First-principles data

r²SCAN+U run on Fe0.75In0.25PO4 [Cmcm], random alloy finished: mean magnitude of ms(Fe) inside atomic spheres = 3.99 Bohr magnetons
r²SCAN+rVV10 with HSE06 band edges run on Bi2WO4(TeO3)2 [C2/c], Er substituting for Bi finished: zero-phonon transition energy for electron capture by the q = +1 defect = 3.59 eV, structural relaxation energy after a defect of charge +1 captures an electron = 1.25 eV, mean energy of the phonons coupled to electron capture by a center of charge +1 = 45 meV, Huang–Rhys factor S (lower bound, electron capture, q = +1) = 27.4, classical energy barrier to non-radiative electron capture by the defect in charge state +1 = 1.10 eV, PL band maximum ħω_max for radiative capture of a CBM electron in charge state +1 = 2.34 eV
r²SCAN with HSE06 band edges run on Rb2TbYO4 [P-3m1], Zr substituting for Y (remark: further charges may be stable; 4f levels left out) finished: (+1/0) defect level above the top of the valence band = 4.45 eV, (+1/0) defect level below the bottom of the conduction band = 0.86 eV
r²SCAN run on FeNi5(0 1 0) [Cmmm], terminated by 2 Ni, with FeNi beneath finished: atom-projected moment m of the Ni atoms closest to the surface = 0.85 Bohr magnetons, atom-projected moment m of the Fe atoms closest to the surface = 3.11 Bohr magnetons
r²SCAN+rVV10 run on CrZr3Se8 [R-3m] finished: cell volume per atom = 24.9 Å3/atom
r²SCAN run on AgMnSnS4(0 1 1) [Imma], Sn-terminated, with Ag beneath and, on the other side, Ag-terminated, with 3 S beneath finished: average surface energy = 0.46 J m⁻², average tensile surface stress (τ11 + τ22)/2 = 0.4 N/m
r²SCAN+rVV10 run on InIBr4 [C2/c] finished: shortest In–Br bond length = 2.68 Å, shortest I–Br bond length = 2.71 Å
r²SCAN run on LaRhP(1 0 1) [I41md], La-terminated, with Rh beneath and, on the other side, La-terminated, with P beneath finished: average surface energy = 1.30 J m⁻², average tensile surface stress (τ11 + τ22)/2 = 1.3 N/m
PBE0 run on polar orthorhombic HfO2 [Pca21], complex formed by Si substituting for Hf and Ta substituting for Hf (remark: some electrons of Si_Hf–Ta_Hf(-4) may be the host's own; the host may rearrange around Si_Hf–Ta_Hf(-4)) finished: (-2/-4) defect level above the top of the valence band = 5.84 eV
RPA+ on HSE06's orbitals run on ZrO2, Fe migration by the interstitial mechanism, monoclinic, charge 0, unpaired electrons: 2 (remark: this method missed its lab check) finished: ΔEm for migration in the (1 0 0) plane = 2.28 eV
r²SCAN run on La2AgSi2 [C2/m], (20-1) surface, ending in Si over La finished: surface energy γ = 0.70 J m⁻²
r²SCAN with HSE06 band edges run on Sr2RhTaO6 [I4/m], interstitial H finished: (+1/0) defect level above the top of the valence band = 2.45 eV, (+1/0) defect level below the bottom of the conduction band = 0.57 eV
r²SCAN with HSE06 band edges run on ZnP4 [P41212], S substituting for P, site 8b at 0.01 0.9 0.13 finished: (+1/-1) defect level above the top of the valence band = 1.09 eV, (+1/-1) defect level below the bottom of the conduction band = 0.46 eV
r²SCAN+rVV10 with HSE06 band edges run on GaGeTe [R-3m], Br on Te's site, in the growth that favours it most (remark: further charges may be stable) finished: E_f(q = +1, EF = E_VBM) = 0.61 eV, E_f(q = 0, EF = E_VBM) = 1.42 eV, E_f(q = -1, EF = E_VBM) = 2.04 eV
r²SCAN run on hcp Ti, Ga at infinite dilution (remark: it replaces Ti) finished: dissolution energy from the elemental solute = -1.14 eV, dissolution energy at saturation = 0.24 eV, relaxation volume ΔV_rel = -4.0 Å³ per solute atom, vacancy–solute binding energy at the most strongly binding neighbor site = 0.12 eV
r²SCAN run on MnCu3(1 0 1) [I4/mmm], Mn-terminated, with Cu beneath finished: workfunction = 3.59 eV
r²SCAN with HSE06 band edges run on 4H-SiC [P63mc], interstitial B (remark: further charges may be stable) finished: unpaired electron count at charge +3 = 0.00, unpaired electron count at charge +2 = 1, unpaired electron count at charge +1 = 0.00
r²SCAN with HSE06 band edges run on Co3InSnS2 [R-3m], O substituting for S, in the growth that favours it most finished: E_f(q = +1, EF = E_VBM) = 0.84 eV, E_f(q = 0, EF = E_VBM) = 1.14 eV
r²SCAN run on Nd3Ni2Sn7(1 5 1) [Cmmm], Ni-terminated, with NdSn3 beneath finished: direction-averaged surface stress (tensile positive) = 0.6 N/m
PBE0 run on β-Si3N4, complex formed by Mg substituting for Si and Ti substituting for Si finished: binding energy Eb for Mg_Si^{0} + Ti_Si^{0} -> (Mg_Si–Ti_Si)^{0} (energy cost of separating the pair) = 0.64 eV, binding energy Eb for Mg_Si^{-1} + Ti_Si^{0} -> (Mg_Si–Ti_Si)^{-1} (energy cost of separating the pair) = 0.10 eV, binding energy Eb for Mg_Si^{-2} + Ti_Si^{0} -> (Mg_Si–Ti_Si)^{-2} (energy cost of separating the pair) = 0.18 eV
r²SCAN with HSE06 band edges run on BiNbO4 [P-1], O vacancy, site 2i at 0.46 0.17 0.86 finished: ZPL energy for hole capture by the 0 charge state = 2.54 eV, E_rel (h⁺ capture at q = 0) = 0.94 eV, average phonon energy ⟨ħω⟩ for hole trapping at a defect of charge 0 = 44 meV, ΔEb (classical, nonradiative hole capture, q = 0) = 0.68 eV, Eem (radiative h⁺ capture, initial charge 0) = 1.60 eV, spectral width of the emission at T = 300 K (h⁺ capture, initial q = 0) = 0.58 eV
r²SCAN with HSE06 band edges run on YScO3 [P63cm], interstitial O, in the growth that favours it most finished: formation energy ΔEf with the Fermi level at the center of the bandgap = 1.21 eV
r²SCAN run on NiAs-type NiTe [P63/mmc], (10-10) surface, ending in Te over 2 Ni finished: workfunction = 4.79 eV
r²SCAN run on Cu2ZrF8 [I222], (011) surface, ending in F over CuF finished: height of occupied surface states above the valence-band maximum (VBM) = 0.23 eV, depth of empty surface states below the conduction band minimum = 0.63 eV, direction-averaged surface stress (tensile positive) = 0.0 N/m
r²SCAN run on Mg5CrS6 [C2/m], (10-1) surface, ending in S over Mg5CrS4 finished: out-of-plane displacement of outer sulfur atoms (positive away from the slab centre) = 0.06 Å
HSE run on Na2LiGaAs2 [Cmce], (010) surface, ending in Na over As, from the bulk band edges finished: ionization energy = 2.96 eV
r²SCAN run on ZnSe, Zn-vacancy-assisted migration of Zn-site Cd, q = -2 finished: barrier to long-range migration in three dimensions = 1.38 eV, highest TS energy among impurity hops = 0.84 eV
r²SCAN run on Y2Fe2O7 [Fd-3m] finished: formation energy = -2.58 eV/atom
HSE run on AlRhO3(10-10) [P63/mmc], AlO2-terminated, with Rh2O2 beneath, from the bulk band edges finished: E_vac − E_CBM = 2.56 eV
DD-RSH-CAM run on Pd3P2S8 [P-3m1], vacant S site, site 2d at 1/3 2/3 0.6 finished: (0/-1) defect level above the top of the valence band = 3.15 eV, (0/-1) defect level below the bottom of the conduction band = 0.11 eV
HSE run on HfSiO4 [I41/amd], B on Si's site next to interstitial H finished: binding energy Eb for p-type limit, EF = Ev (energy cost of separating the pair) = 0.04 eV, binding energy Eb for EF = Ev + Eg/2 (energy cost of separating the pair) = 1.25 eV, binding energy Eb for n-type limit, EF = Ec (energy cost of separating the pair) = -0.79 eV, binding energy Eb for neutral pair from neutral constituents (energy cost of separating the pair) = 6.19 eV
r²SCAN+rVV10 run on Bi3SbSe6 [P21/m], neutral vacant Bi site, site 2e at 0.05 0.25 0.34, Bi-rich finished: ΔEf without atomic relaxation = 3.86 eV